r2SCAN meta-GGA predicts that Ag₂ZnInS₄ (I-4, #82) has a 5p orbital population per In atom (occupied states) of 1.6, a 3p orbital population per S atom (occupied states) of 4.9 and an occupied S 3p band center relative to the Fermi level of -2.69 eV.
r2SCAN meta-GGA predicts that SrTi4(PO4)6 (R-3) has a 3d orbital population per Ti atom (occupied states) of 1.9, a Ti 3d-band center vs. VBM (occupied states) of -3.76 eV, a 3p orbital population per P atom (occupied states) of 1.0, a P 3p-band center vs. VBM (occupied states) of -5.04 eV, a 2p orbital population per O atom (occupied states) of 5.0 and an O 2p-band center vs. VBM (occupied states) of -2.74 eV.
r2SCAN+rVV10 predicts that Li3BaSb2 (C2/m) has a 5p orbital population per Ba atom (occupied states) of 6.0, a Ba 5p-band center vs. VBM (occupied states) of -13.71 eV, a 5s orbital population per Sb atom (occupied states) of 1.7, a Sb 5s-band center vs. VBM (occupied states) of -8.67 eV, a 5p orbital population per Sb atom (occupied states) of 4.6 and a Sb 5p-band center vs. VBM (occupied states) of -1.83 eV.
r2SCAN meta-GGA predicts that MgZnSeS (R3m, #160) has a 3d orbital population per Zn atom (occupied states) of 10, a Zn 3d-band center vs. VBM (occupied states) of -6.06 eV, a 4p orbital population per Se atom (occupied states) of 5.2, a Se 4p-band center vs. VBM (occupied states) of -2.02 eV, a 3p orbital population per S atom (occupied states) of 5.4 and a S 3p-band center vs. VBM (occupied states) of -2.35 eV.
r2SCAN meta-GGA predicts that Tl₃SrCd₂F₉ (P-3m1, #164) has a 2p orbital population per F atom (occupied states) of 5.7 and a F 2p-band center vs. VBM (occupied states) of -1.71 eV.
r2SCAN meta-GGA gives ScMnRhPt (F-43m) a 3d orbital population per Sc atom (occupied states) of 1.8, an occupied Sc 3d band center relative to the Fermi level of -3.16 eV, a 3d orbital population per Mn atom (occupied states) of 5.4, an occupied Mn 3d band center relative to the Fermi level of -3.30 eV, a 4d orbital population per Rh atom (occupied states) of 8.5 and an occupied Rh 4d band center relative to the Fermi level of -2.74 eV.
r2SCAN+rVV10 predicts that Ba₂GaTiS₅ (Cmc2₁, #36) has a 5p orbital population per Ba atom (occupied states) of 6.0, a Ba 5p-band center vs. VBM (occupied states) of -13.21 eV, a 4s orbital population per Ga atom (occupied states) of 1.0, a Ga 4s-band center vs. VBM (occupied states) of -8.96 eV, a 4p orbital population per Ga atom (occupied states) of 1.7 and a 3d orbital population per Ti atom (occupied states) of 2.6.
r2SCAN meta-GGA gives La₆Al₂CO (Fm-3m, #225) a 2p orbital population per C atom (occupied states) of 3.0, an occupied C 2p band center relative to the Fermi level of -1.79 eV, a 2p orbital population per O atom (occupied states) of 4.7 and an occupied O 2p band center relative to the Fermi level of -5.02 eV.
r2SCAN meta-GGA predicts that Li₁₅Si₄ (I-43d, #220) has a 3p orbital population per Si atom (occupied states) of 4.2 and an occupied Si 3p band center relative to the Fermi level of -1.18 eV.
r2SCAN meta-GGA gives CaLa₂In₃ (P-3m1, #164) a 5p orbital population per In atom (occupied states) of 2.2 and an occupied In 5p band center relative to the Fermi level of -1.55 eV.
r2SCAN meta-GGA predicts that Sr2Zn3Ga4Sn (P-4m2) has a 3d orbital population per Zn atom (occupied states) of 10, an occupied Zn 3d band center relative to the Fermi level of -7.60 eV, a 4s orbital population per Ga atom (occupied states) of 1.4, an occupied Ga 4s band center relative to the Fermi level of -6.26 eV, a 4p orbital population per Ga atom (occupied states) of 2.9 and an occupied Ga 4p band center relative to the Fermi level of -2.74 eV.
r2SCAN meta-GGA gives Hf₂NbIn (P4/mmm, #123) a 5p orbital population per In atom (occupied states) of 2.4 and an occupied In 5p band center relative to the Fermi level of -2.48 eV.